DFT results

## trigonal Pt₂SSe₂Te (P3m1), nanosheet, 2 layers
PBE+D3(BJ) results
energy of cleavage: 0.85 J/m²

## rhombohedral BiSbTe₃ (R3m), nanosheet, 3 layers
PBEsol+D3(BJ) results
energy of cleavage: 0.80 J/m²